| crystal | space group | method | result |
|---|---|---|---|
| MgFeCrO4 | Imma | r2SCAN+U | formation energy from the elements -2.4 eV per atom |
| Ba₂SrWO₆ | No. 148 | r2SCAN meta-GGA | density ρ 6.73 g cm⁻³; energy above the convex hull of competing phases -39 meV atom⁻¹; cohesive energy (E_coh) 6.08 eV per atom |